Computed values

When the Mg_Ga–Be_Ga center in wurtzite GaN (total magnetic moment 1 μB for q = -1 and 0 μB for q = -2) is calculated with DD-r²SCAN (remark: the pair isn't bound at some charges; from an extrapolated curve; such values missed their lab check), the relaxation energy (charge -1, from the geometry of charge -2) is 0.56 eV and the Huang Rhys factor (charge -1, from the geometry of charge -2) is 12.
When the H_i–P_C center in 4H-SiC (P6_3mc) (at a hexagonal (h) C lattice site, total spin moment 0 μB in the +2 charge state and 1 μB in the +1 charge state, a metastable rather than ground state in the +2 charge state) is calculated with HISS (remark: one charge is never the lowest (negative U); the pair isn't bound at some charges; from an extrapolated curve; such values missed their lab check), the relaxation energy (charge +1, from the geometry of charge +2) is 3.37 eV.